Calculated properties

## Hf2Ag5Au3 in Amm2
PET-MAD-S 1.6 (machine-learned potential) results
highest zone-centre vibration of the computed cell: 162.6 cm⁻¹
energy of mixing from HfAu4 and HfAg4 in the I4/mmm structure: -5.272 meV/atom

## ZrIrGa2 in Cmcm, no. 63, (1 1 0) surface plane, thickness t = 7.7 Å
GGA-PBEsol results
calculated band gap: 0.00 eV

## LaRu in P6_3/mmc, no. 194, neutral carbon interstitial defect (C_i), calculated in a cell of 32 atoms
r2SCAN meta-GGA results
remark: doubtful
density of states within about 0.4 eV of the Fermi level: 0.581 states/eV per atom

## IrNiSe4 in C2/m, Cl substituting for Se (next to 2 Ir and 1 Ni), 1 in 24
BEEF-vdW results
substitution energy: -0.42 eV

## CrPd8 in I4/mmm, no. 139, (1 0 0) surface plane, thickness t = 8.2 Å
r2SCAN meta-GGA results
remark: not the ground state
density of states within about 0.2 eV of the Fermi level: 1.573 states/eV per atom
spin polarisation near the Fermi level: 48.39 %
largest spin moment on one atom: 3.376 μB

## WCl3Br in C2/m, no. 12, selenium on the bromine site (Se_Br), on 1 of 6 sublattice sites
r2SCAN+D3(BJ) results
largest spin moment on one atom: 0.250 μB

## Ca2Ru2O7 in Imma, no. 74
BEEF-vdW results
remark: doubtful
density of states within about 0.4 eV of the Fermi level: 0.414 states/eV per atom
spin polarisation near the Fermi level: 12.79 %
largest spin moment on one atom: 1.484 μB

## Cd3SnSe4 in I-42m, no. 121
PET-OMat-S (machine-learned potential) results
formation energy: -0.50 eV per atom